Calculated properties

SG4 gives Ta substituting for V (site 4 of 5) in V12AuSi3 (Pmmm) (1 in 24) a density of states within about 0.4 eV of the Fermi level of 1.191 states/eV per atom.
r2SCAN+SOC gives the Sn_{Po} defect in tetragonal Hg2PoTe (P4/mmm) (1 out of 8) a density of states within about 0.4 eV of the Fermi level of 0.523 states/eV per atom.
DFT-r2SCAN gives the Si_{Ge} defect (5-fold site) in tetragonal RuLaGe3 (I4mm) (1 out of 15) a density of states within about 0.4 eV of the Fermi level of 0.374 states/eV per atom.
SCAN gives Ni2CuSn (Fm-3m) a density of states within about 0.4 eV of the Fermi level of 0.566 states/eV per atom.
DFT-PBEsol gives the Hg_{Au} defect in monoclinic AuZrGe2 (C2/m) (1 out of 8) a density of states within about 0.4 eV of the Fermi level of 0.419 states/eV per atom.
rVV10 gives the Va_{S}^{0} defect (site 2 of 4) in trigonal Pt3TiS8 (P-3m1) (48-atom host supercell) a density of states within about 0.4 eV of the Fermi level of 0.251 states/eV per atom.
rSCAN predicts that the Va_{Si}^{0} defect (next to 3 Pt) in hexagonal PtIrMg4Si2 (P-6m2) (32-atom host supercell) has a density of states within about 0.4 eV of the Fermi level of 0.261 states/eV per atom.
DFT-HSE06 predicts that a neutral Zr interstitial in Zr3Ge (P1) (32-atom cell) has a density of states within about 0.4 eV of the Fermi level of 0.652 states/eV per atom.